Calculated properties

MACE-MPA-0 (machine-learned potential) predicts that BaB2GeO6 [R-3] has a shear modulus (VRH average) of 49.62 GPa, a Young's modulus (Voigt–Reuss–Hill average) of 128.6 GPa, a C11 of 256.9 GPa, a C12 of 71.97 GPa, a C13 of 72.79 GPa and a C33 of 100.2 GPa.
r²SCAN gives the (100) surface of tetragonal strontium zinc aluminum silicide (SrZn2AlSi) [I4mm] (4.2 Å thick layer) a work function φ of 3.42 eV.
r²SCAN gives silicon-site manganese in Mn5Si3-type Y5Si3 (sublattice concentration 1/12) a density of states within about 0.4 eV of the Fermi energy of 0.610 states/eV per atom, a spin polarization near E_F of -6.27 %, a total spin magnetic moment of the cell of 0.350 μB and a largest atomic spin magnetic moment of 3.697 μB.
r²SCAN gives tetragonal Pb5SSe2Te2 [I4mm] an orientationally averaged effective hole mass (harmonic average) of 0.228 m₀.
MACE-MPA-0 (machine-learned potential) gives a neutral carbon interstitial defect in tetragonal La-Pd-In-Ga compound LaPdIn4Ga2 [P4/mmm] (relative to the pure elements, supercell of 32 atoms) an E_f of 2.24 eV.
r²SCAN gives a neutral Bi-on-La antisite in La2Pd2Bi [P4/mbm] (30-atom cell) a density of states within about 0.4 eV of the Fermi energy of 0.540 states/eV per atom.
HSE12s gives carbon-site nitrogen in rhombohedral titanium rhodium carbide (Ti2RhC) [R-3m] (sublattice concentration 1/7) a density of states within about 0.4 eV of the Fermi energy of 0.445 states/eV per atom.
rev-vdW-DF2 predicts that monoclinic GeSSe [P21/c] has a volume of 25.5 Å³ per atom.